DFT results

Crystal  Symmetry  System  Method  Remark  Result
orthorhombic (Pca2_1) Hf$_{0.5}$Zr$_{0.5}$O$_{2}$(001) ferroelectric capacitor with Mo(110) electrodes at zero bias  -  8 cation planes thick, ordered alloy, bcc Mo strained to fit the film, abrupt single-domain model, polarization counted from cubic fluorite, with Nb in place of all the outermost cations and 1/2 O added for each outermost cation at its top interface, polarized toward the top interface  r2SCAN+rVV10  not checked against measurements  change in electron barrier height at the top interface relative to the stoichiometric interface 0.23 eV
Al(C$_{2}$H$_{5}$)Cl$_{2}$ on Al-terminated gamma-TiAl(110)  -  -  detailed balance with unit sticking on optB88-vdW//rev-vdW-DF2  the same calculation in rev-vdW-DF2 missed its lab check on binding energies  log10(k$_{d}$/s⁻¹) for desorption at 200 °C -1.2; log10(k$_{d}$/s⁻¹) for desorption at 300 °C 2.0; log10(k$_{d}$/s⁻¹) for desorption at 400 °C 4.2
wurtzite GaN  P63mc  Rh on Ga's site, net spin 1 μB at charge +1 and 2 μB at charge 0  DD-r2SCAN  -  (+1/0) thermodynamic transition level above the valence band edge 1.58 eV; (+1/0) thermodynamic transition level below the conduction band edge 2.11 eV
H$_{2}$O adsorbed on the clean W(110) surface  -  not dissociated, surface concentration 0.88E14 cm-2  RPA@PBEsol//r2SCAN+rVV10  not checked against measurements  adsorption energy, defined as E(adsorbate/surface) − E(surface) − E(free adsorbate) -0.62 eV
hydroxylated monoclinic ZrO2(-111), with 4.5 bridging OH per nm²  -  C atom (in C2H5S; bonded to 2 H, C and S) of the adsorbed product of the step OH* + EtSH → SEt* + H2O, coverage 0.75 per nm²  PBEsol ΔSCF on r2SCAN+rVV10 geometries  not checked against measurements; the product may have lower forms  core-level C 1s binding-energy shift (relative to C bonded to 2 H, C and S in gaseous EtSH) -2.21 eV
Ta(NH$_{2}$)(HF)F$_{4}$* → Ta(NH$_{2}$)F$_{4}$* + HF* on the N-terminated ε-TaN(10$\bar{1}$1) surface  -  -  r2SCAN+rVV10//rev-vdW-DF2  the same calculation in rev-vdW-DF2 missed its lab check; the barrier may be far too high, as the path may not begin at the reactant's lowest pose; no saddle, as the path falls straight to the products; a reactant or product has no intact minimum  E$_{a}$ along the proposed path (from the adsorbed reactant) 1.13 eV
GaAs (F-43m) at 6.25% Ge occupancy of the Ga site (1.4×10²¹ Ge atoms per cm³)  -  regularly spaced neutral dopants, constrained to the pristine r2SCAN cell, no SO coupling  TASK on r2SCAN geometries  not checked against measurements  dopant-induced VB edge shift (host-core reference) -0.056 eV; spectral weight retained by the valence band edge 100 %; Ge character of the VBM 1.1 %; energy shift of the bottom of the conduction band on doping, with the cores of the host atoms lined up -0.326 eV; CBM spectral weight 80 %; Ge contribution to the conduction band minimum 11 %
Si(100)-(2×1), with one H on each dimer atom  -  butylphosphonic acid adsorbed, 1.18 nm² cell  ωB97M-V//r2SCAN+rVV10  not checked against measurements  E$_{ads}$ of the molecule (negative = bound) -0.80 eV
wurtzite-structure AlN containing 8.33 at.% calcium and 8.33 at.% titanium relative to total cations  -  (0001) film, biaxial strain ε = +3%, one Al$_{40}$Ca$_{4}$Ti$_{4}$N$_{48}$ quasirandom cell, no domain walls  DFT (r2SCAN)  the same calculation in r2SCAN+rVV10 missed its lab check  effective piezoelectric coefficient d$_{33}$,f of a clamped film along the film normal 10.76 pm/V
amorphous In-Zn oxide (In:Zn = 1:2)  -  In atom (bonded to 5 O; 3.86 Å from the defect) at an O vacancy (charge 0; the missing O was bonded to 2 In and 2 Zn; nearest metals In at 2.0 Å, Zn at 2.0 Å, Zn at 2.1 Å, In at 2.4 Å and Zn at 3.4 Å)  HSE06 on r2SCAN geometries  such values missed their lab check, which had only other elements; a learned potential made the glass; it may ionize in a larger cell  ¹¹⁵In quadrupolar coupling constant C_Q 110 MHz
gas-phase reaction ZnMe(nBu) → ZnHMe + C4H8  -  C4H8: 1-butene  transition-state theory on ωB97M(2)//PBE0-D3(BJ)  not checked against measurements  log10 of the high-pressure-limit rate constant in s⁻¹ at 200 °C -7.8; log10 of the high-pressure-limit rate constant in s⁻¹ at 300 °C -4.2; log10 of the high-pressure-limit rate constant in s⁻¹ at 400 °C -1.6
gas-phase dissociative electron attachment e⁻ + Si(allyl)(OMe)3 → Si(OMe)3⁻ + allyl  -  -  ωB97M-V//ωB97X-D3(BJ)  not checked against measurements  E$_{th}$ (thermochemical, 0 K) 1.99 eV
MoSe$_{2}$-on-WSe$_{2}$-on-MoSe$_{2}$ trilayer whose bottom, middle and top layers occupy AbA, BcB and CaC sites  -  sites labeled bottom to top, uppercase for anions and lowercase for cations, strained to the same lattice parameter  rev-vdW-DF2  not checked against measurements  lattice constant 3.296 angstrom; interlayer binding energy per interface 22.44 meV/Å²; ΔV (top vacuum − bottom vacuum) -107.4 mV; out-of-plane 2D polarization (positive upward) -0.951 pC/m
O(2×2)/Ru(0001) surface with hcp-site O at 1/4 ML coverage  -  C atom (in C6H5S; bonded to H and 2 C, and to Ru of the surface; C-C 1.44 to 1.45 Å, C-surface Ru 2.20 Å; one of 3 alike) of reacted PhSH (split into C6H5S (on O and Ru) and H (on Ru)), adsorbate coverage of 0.99 per nm²  r2SCAN ΔSCF on r2SCAN+rVV10 geometries  its lab check passed, but had no case like this; other products may be lower  E$_{B}$(C 1s) (E$_{F}$ = 0, calibrated to one experimental line) 283.87 eV
titanium trialuminide  I4/mmm, no. 139  carbon interstitial migration, along the fastest axis, almost isotropic, CH$_{4}$ and H$_{2}$ partial pressures of 1 bar each, dilute-solution approximation, compound formation neglected  r2SCAN + harmonic transition-state theory  not checked against measurements; beyond the dilute limit, so only a formal value  log10 P (permeability in atoms/m/s, T = 800 °C) 12.0
titanium monocarbide  Fm$\bar{3}$m, no. 225  random substitution of titanium by silicon, 24% of Ti sites, equivalent to 12.0 per 100 total lattice sites  DFT (PBEsol)  -  theoretical density 4.78 g/cm³; relative volume difference from the pristine crystal with the same number of sites (uncertain by 0.5 percentage points or more) -3.5 %
hydroxylated (0001) surface of wurtzite ZnO with 5.6 bridging OH groups per nm²  -  band of the bend of OH bonded to three Zn (the higher in wavenumber of 2 such; 2 modes per cell) at the reacting site before the step O-H* + SiMe3(NMe2) → O-SiMe3* + HNMe2, 1.1 nm² surface cell  r2SCAN+rVV10  not checked against measurements; the slab has an unscreened polarization field  infrared intensity per cell for polarization perpendicular to the surface 2.0 km/mol
the reaction RuCl4* → RuCl3* + Cl* on Ru/Si-terminated CsCl-type RuSi(110)  -  -  r2SCAN+rVV10//rev-vdW-DF2  the same calculation in rev-vdW-DF2 missed its lab check; may be bound too weakly, as this method favours another spin; further bonds break past the saddle  transition-state energy relative to the adsorbed reactant 0.35 eV; apparent activation energy relative to the gas-phase reactant -4.25 eV
Y-doped wurtzite Ga$_{0.75}$Sc$_{0.25}$N with Y on 8.33% of cation sites  -  0 GPa, one Ga$_{32}$Sc$_{12}$Y$_{4}$N$_{48}$ quasirandom supercell, spatially uniform +P to −P switching through P6_3/mmc  DFT (PBEsol)  -  spontaneous polarisation along c, taken as half the switched charge 113.0 μC cm⁻²
gaseous WHF3  -  name: trifluorohydridotungsten  ωB97M-V//ωB97X-D3(BJ)  -  ground-state spin multiplicity (2S + 1) 3
wurtzite CoO(0001) with 5.7 bridging OH per nm² (a model of cobalt's native oxide)  -  reaction Ru(tmm)(CO)3 → C7H5O3Ru* + H* (by C-H scission; Ru(tmm)(CO)3 = tricarbonyl(trimethylenemethane)ruthenium) at a full inhibitor layer of acetic acid (bound by AcOH + OH* → C2H3O2* + H2O; 5.7 per nm²), 1.40 nm² cell, gas at 10 Pa  transition-state theory on HSE06-D3(BJ)//r2SCAN+rVV10  not checked against measurements; from a constrained structure, not a true saddle; with estimated vibrations  decadic logarithm of the rate coefficient in s⁻¹ for reaction out of the adsorbed state at 250 °C -20.7
zirconium trialuminide  I4/mmm, no. 139  Ru$_{Al}$ defect, Al(4d) site in the D0_23 phase  LAK + defect scattering theory  not checked against measurements  orientationally averaged specific residual resistivity (dilute limit) 62.7 μΩ cm per at.%
a-InGaZnO$_{4}$ obtained at a quenching rate of 3 K ps⁻¹  -  Zn atom (bonded to 4 O; 2.61 Å from the defect) at interstitial H (charge +1; as a hydroxyl; nearest metals In at 2.6 Å, Zn at 2.6 Å, In at 2.6 Å, Ga at 2.7 Å and Zn at 2.9 Å)  DFT (r2SCAN)  such values missed their lab check; a learned potential made the glass; includes a lasting rearrangement of the glass  ⁶⁷Zn quadrupolar coupling constant C_Q 16.6 MHz; quadrupolar asymmetry parameter η$_{Q}$ 0.52
hydroxylated (0001) surface of α-Al$_{2}$O$_{3}$ with a bridging OH density of 15.3 nm⁻²  -  C atom (in C7H9Ru; bonded to 3 C and Ru) of the adsorbed product of the step O-H* + Ru(EtCp)2 → O-Ru(EtCp)* + EtCpH, adsorbate coverage of 0.73 per nm²  r2SCAN+rVV10  the product may have lower forms  smallest bond length d(C–C) 1.44 angstrom; length of the longest carbon–carbon bond 1.50 angstrom; bond length d(C-Ru) 2.10 angstrom; z coordinate relative to the highest non-hydrogen atom of the slab without adsorbate 3.4 angstrom